DFT results

Sc2ZrO (P63/mmc) by GGA-PBEsol → atomic volume 16.8 Å3/atom